{"compound": "alpha-cristobalite SiO2 (101) surface carrying 4.9 × 10¹⁴ single silanols/cm²", "system": "band of the Si-O stretch of OH bonded to Si (one mode per cell) at the reacting site after the step O-HfCl3* + MeOH → O-HfCl2(OMe)* + HCl (earlier: HfCl4 binds at O-H and loses Cl as HCl), cell area 1.6 nm²", "method": "PBEsol", "remark": "not checked against measurements; the product may have lower forms; rough, from few k-points", "infrared intensity (per cell, summed over both in-plane directions) [km/mol]": 130}